compound	space group	method	result
tetragonal MgGaAlSnAs4	I-4, #82	r2SCAN+rVV10	V/N 24.9 A^3/atom
OsNbO4	Pca21	r²SCAN	E_f -1.99 eV atom⁻¹